| Compound | Symmetry | Functional | Result |
|---|---|---|---|
| orthorhombic magnesium germanium nitride | - | an optimally tuned hybrid (PBE-based, with a spin-orbit correction) | offset of the lowest direct gap above the band gap, calculated with the optimally tuned hybrid 0.00 eV |
| chalcopyrite CuBSe2 | I-42d | an optimally tuned hybrid (PBE-based, with a spin-orbit correction) | offset of the lowest direct gap above the band gap, calculated with the optimally tuned hybrid 0.00 eV |
| BiCu3S3 | P2_12_12_1, orthorhombic | an optimally tuned hybrid (PBE-based, with a spin-orbit correction) | offset of the lowest direct gap above the band gap, calculated with the optimally tuned hybrid 0.12 eV |
| magnesite (magnesium carbonate) | - | an optimally tuned hybrid (PBE-based) | offset of the lowest direct gap above the band gap, calculated with the optimally tuned hybrid 0.47 eV; optimally tuned short-range exact-exchange fraction 36.6 %; spread Ω of the Wannier function used in the optimal tuning 1.64 Å² |
| Cu2BeSnS4 | I-42m, tetragonal | an optimally tuned hybrid (PBE-based, with a spin-orbit correction) | offset of the lowest direct gap above the band gap, calculated with the optimally tuned hybrid 0.00 eV |
| scheelite-type sodium yttrium molybdate | I-4, tetragonal | an optimally tuned hybrid (PBE-based, with a spin-orbit correction) | offset of the lowest direct gap above the band gap, calculated with the optimally tuned hybrid 0.02 eV |
| ZnIn2SnO6 | R3 | an optimally tuned hybrid (PBE-based, with a spin-orbit correction) | offset of the lowest direct gap above the band gap, calculated with the optimally tuned hybrid 0.03 eV |
| pyrite-type magnesium ditelluride | - | an optimally tuned hybrid (PBE-based, with a spin-orbit correction) | offset of the lowest direct gap above the band gap, calculated with the optimally tuned hybrid 0.00 eV |
| 3R-copper aluminum oxide | - | an optimally tuned hybrid (PBE-based, with a spin-orbit correction) | offset of the lowest direct gap above the band gap, calculated with the optimally tuned hybrid 0.50 eV |
| K2NaGaAs2 | Ibam, orthorhombic | an optimally tuned hybrid (PBE-based, with a spin-orbit correction) | offset of the lowest direct gap above the band gap, calculated with the optimally tuned hybrid 0.00 eV |
| Cu2ZrSe2S | C2/m, monoclinic | an optimally tuned hybrid (PBE-based, with a spin-orbit correction) | offset of the lowest direct gap above the band gap, calculated with the optimally tuned hybrid 0.28 eV |
| sulvanite copper tantalum telluride | - | an optimally tuned hybrid (PBE-based, with a spin-orbit correction) | offset of the lowest direct gap above the band gap, calculated with the optimally tuned hybrid 0.59 eV |
| Sc2MoO6 | P321 | an optimally tuned hybrid (PBE-based, with a spin-orbit correction) | offset of the lowest direct gap above the band gap, calculated with the optimally tuned hybrid 0.12 eV |